Simulation summary

| crystal | space group | system | method | result |
|---|---|---|---|---|
| Cu2HgSiTe2Se2 | C2 | interstitial Co | the study of a defect (r²SCAN+rVV10, against HSE06's band edges) | defect formation energy at mid-gap under the most favorable growth conditions 2.21 eV; formation energy of the interstitial with the Fermi level at midgap, referenced to the pure element 1.52 eV |
| ordered Hg0.25Zn0.75Se | Pmn2_1 | Se-site N | the study of a defect (r²SCAN+rVV10, against HSE06's band edges) | defect formation energy at mid-gap under the most favorable growth conditions 2.94 eV |
| ordered ZnSe0.25S0.75 | R3m | H interstitial | the study of a defect (r²SCAN, against HSE06's band edges) | defect formation energy at mid-gap under the most favorable growth conditions 2.19 eV |
| alpha-As4S4 | - | S-site C | the study of a defect (r²SCAN+rVV10, against HSE06's band edges) | defect formation energy at mid-gap under the most favorable growth conditions 2.94 eV |
| As4In2MgSn | I-42m | In-site vanadium | the study of a defect (r²SCAN+rVV10, against HSE06's band edges) | defect formation energy at mid-gap under the most favorable growth conditions 1.20 eV |
| 3R-MoSe2 | - | Mo-site vanadium | the study of a defect (r²SCAN+rVV10, against HSE06's band edges) | defect formation energy at mid-gap under the most favorable growth conditions -0.12 eV; ΔHf of the defect at EF = E_VBM + Eg/2 on its energetically preferred site, in its most favorable growth limit -0.12 eV |
| Ga4O9Sr3 | P-1 | O self-interstitial | the study of a defect (r²SCAN, against HSE06's band edges) | defect formation energy at mid-gap under the most favorable growth conditions 1.73 eV; formation energy of the interstitial with the Fermi level at midgap, referenced to the pure element 0.63 eV |
| ordered PbZr0.4Ti0.6O3 | Pmm2 | Co interstitial | the study of a defect (r²SCAN, against HSE06's band edges, with one trapped carrier's self-interaction removed) | defect formation energy at mid-gap under the most favorable growth conditions 0.72 eV; formation energy of the interstitial with the Fermi level at midgap, referenced to the pure element 0.72 eV |
| Bi2SiO5 | Cmc21 | Sr on Bi's site | the study of a defect (r²SCAN, against HSE06's band edges) | defect formation energy at mid-gap under the most favorable growth conditions 0.36 eV |
| La3O6Sc | R-3 | Se interstitial | the study of a defect (r²SCAN, against HSE06's band edges) | defect formation energy at mid-gap under the most favorable growth conditions 2.53 eV; formation energy of the interstitial with the Fermi level at midgap, referenced to the pure element 2.23 eV |
| Mg2ZrO4 | C2/m | interstitial Ti | the study of a defect (r²SCAN, against HSE06's band edges) | defect formation energy at mid-gap under the most favorable growth conditions -1.55 eV; formation energy of the interstitial with the Fermi level at midgap, referenced to the pure element -1.81 eV |
| La3Ga5HfO14 | P321 | interstitial Li | the study of a defect (r²SCAN, against HSE06's band edges, with one trapped carrier's self-interaction removed) | defect formation energy at mid-gap under the most favorable growth conditions 0.93 eV; formation energy of the interstitial with the Fermi level at midgap, referenced to the pure element -1.42 eV |
| triclinic MoO4Zn | - | Na interstitial | the study of a defect (r²SCAN, against HSE06's band edges, with one trapped carrier's self-interaction removed) | defect formation energy at mid-gap under the most favorable growth conditions -0.39 eV; formation energy of the interstitial with the Fermi level at midgap, referenced to the pure element -2.84 eV |
| Cu2Nb8O21 | C2/m | Al interstitial | the study of a defect (r²SCAN, against HSE06's band edges, with one trapped carrier's self-interaction removed) | defect formation energy at mid-gap under the most favorable growth conditions 3.09 eV; formation energy of the interstitial with the Fermi level at midgap, referenced to the pure element -3.03 eV |
| wurtzite BeO | P63mc | N on O's site | the study of a defect (r²SCAN, against HSE06's band edges) | defect formation energy at mid-gap under the most favorable growth conditions 0.68 eV |
| Ba3O9Sc4 | R-3m | Br interstitial | the study of a defect (r²SCAN, against HSE06's band edges) | defect formation energy at mid-gap under the most favorable growth conditions 5.05 eV |
| β-CdP2 | P43212 | Ga on P's site | the study of a defect (r²SCAN, against HSE06's band edges) | defect formation energy at mid-gap under the most favorable growth conditions 1.86 eV; ΔHf of the defect at EF = E_VBM + Eg/2 on its energetically preferred site, in its most favorable growth limit 1.86 eV |
| Bi6Ca4O13 | Amm2 | F interstitial | the study of a defect (r²SCAN, against HSE06's band edges) | defect formation energy at mid-gap under the most favorable growth conditions 0.68 eV; formation energy of the interstitial with the Fermi level at midgap, referenced to the pure element -3.02 eV |
| Cd2SnSiP4 | I-4 | Sb on Sn's site | the study of a defect (r²SCAN, against HSE06's band edges) | defect formation energy at mid-gap under the most favorable growth conditions 1.01 eV; ΔHf of the defect at EF = E_VBM + Eg/2 on its energetically preferred site, in its most favorable growth limit 1.01 eV |
| ordered Cd0.2Zn0.8Se0.8S0.2 | Imm2 | Se-site As | the study of a defect (r²SCAN, against HSE06's band edges, with one trapped carrier's self-interaction removed) | defect formation energy at mid-gap under the most favorable growth conditions 0.70 eV |
| B2CS | I-42d | H interstitial | the study of a defect (r²SCAN+rVV10, against HSE06's band edges) | defect formation energy at mid-gap under the most favorable growth conditions 2.78 eV |
| CuAu-ordered In0.5Ga0.5Sb | - | In-site Cd | the study of a defect (r²SCAN+rVV10, against HSE06's band edges) | defect formation energy at mid-gap under the most favorable growth conditions 0.26 eV |
| Sr2Sc2O5 | C2/m | Sn on Sc's site | the study of a defect (r²SCAN, against HSE06's band edges) | defect formation energy at mid-gap under the most favorable growth conditions 0.45 eV |
| 15R-SZn | R3m | Zn-site Ag | the study of a defect (r²SCAN, against HSE06's band edges, with one trapped carrier's self-interaction removed) | defect formation energy at mid-gap under the most favorable growth conditions 0.18 eV |
| AlIn2Sb3 | I-4m2 | Ag interstitial | the study of a defect (r²SCAN+rVV10, against HSE06's band edges) | defect formation energy at mid-gap under the most favorable growth conditions 1.19 eV; formation energy of the interstitial with the Fermi level at midgap, referenced to the pure element 1.19 eV |
| AgCuHgGeTe4 | I-4 | interstitial As | the study of a defect (r²SCAN, against HSE06's band edges) | defect formation energy at mid-gap under the most favorable growth conditions 1.73 eV; formation energy of the interstitial with the Fermi level at midgap, referenced to the pure element 1.63 eV |
| 2H-S2W | P6_3/mmc | W-site Zr | the study of a defect (r²SCAN+rVV10, against HSE06's band edges) | defect formation energy at mid-gap under the most favorable growth conditions 1.14 eV |
| zinc blende AsIn | - | N interstitial | the study of a defect (r²SCAN+rVV10, against HSE06's band edges) | defect formation energy at mid-gap under the most favorable growth conditions 3.86 eV; formation energy of the interstitial with the Fermi level at midgap, referenced to the pure element 2.83 eV |
| ordered W0.75Mo0.25Se2 | P-6m2 | W-site Ta | the study of a defect (r²SCAN+rVV10, against HSE06's band edges) | defect formation energy at mid-gap under the most favorable growth conditions -0.29 eV |
| In2SnTe | I-42d | In-site Ti | the study of a defect (r²SCAN+rVV10, against HSE06's band edges) | defect formation energy at mid-gap under the most favorable growth conditions 1.68 eV |
| BaO9Ti4 | Pmmn | Al interstitial | the study of a defect (r²SCAN, against HSE06's band edges, with one trapped carrier's self-interaction removed) | defect formation energy at mid-gap under the most favorable growth conditions -2.98 eV; formation energy of the interstitial with the Fermi level at midgap, referenced to the pure element -5.56 eV |
| NbSe2Cl2 | P-1 | Mo on Nb's site | the study of a defect (r²SCAN+rVV10, against HSE06's band edges) | defect formation energy at mid-gap under the most favorable growth conditions 0.92 eV |